Calculated properties

## AlN (space group P-6m2)
DFT-PBE results
remark: doubtful: the gap is so narrow that the bands may be crossed or inverted
calculated energy band gap: 0.1 eV
expt.: AlN (hexagonal): band gap = 6.2 eV (300 K, direct)

## Nb3Ta3PtAl (space group R3), +1.5% biaxial strain in the (0001) plane
LAK results
calculated energy band gap: 0.0 eV